SevenNet-0+D3(BJ) (machine-learned potential) gives B5P3Sb2 (space group R3m) a mean atomic volume of 14.0 Å3/atom.

DFT-HSE06 gives HfTaCoNi (space group Amm2) a formation energy per atom of -0.20 eV/atom.